DFT results

With PBEsol, we obtain for monoclinic V2Nb2Ta2C5N (Pm, #6) (-2% isotropic strain within the (001) plane) a lattice constant a of 4.934 Å, a lattice constant b of 5.713 Å, a lattice constant c of 5.118 Å, a density of 9.321 g/cm³, a mean distance to the nearest neighbour of 2.066 Å and a shortest distance from Nb to its first shell of neighbours of 2.124 Å.

With PBEsol, we obtain for monoclinic ordered W0.5Mo0.5O3 (P2_1, #4) (-2% isotropic strain within the (001) plane) (remark: doubtful) a hole mass (harmonic mean over directions) of 1.630 m_e.